Simulation summary

Hg2Zr5N4 [P-3m1] by r²SCAN -> formation energy -1.46 eV/atom
AgIn5S8 [F-43m] by r²SCAN -> formation energy -0.73 eV/atom
CaCuAl2 [R-3m] by r²SCAN -> formation energy -0.34 eV/atom
Hf2ReCu [Fm-3m] by r²SCAN+rVV10 -> formation energy -0.30 eV/atom